First-principles data

- (101) surface of α-cristobalite SiO2 with 4.9 Q³ silanols per nm², reaction O-WF3(OH)2* + H2O → O-WF2(OH)3* + HF (co-reactant's ligand exchange; following O-H* + WF6 → O-WF5* + HF and then O-WF5* + H2O → O-WF4(OH)* + HF and then O-WF4(OH)* + H2O → O-WF3(OH)2* + HF; the grafted W is bonded to one O of the surface), calculated in a cell of 1.63 square nanometers: r2SCAN+rVV10 highest occupied level of the slab (before the step, relative to vacuum) -8.56 eV, lowest unoccupied level of the slab (before the step, relative to vacuum) -4.22 eV, change in the cell's outward dipole (at the transition state, from the surface before the step) 0.67 e Å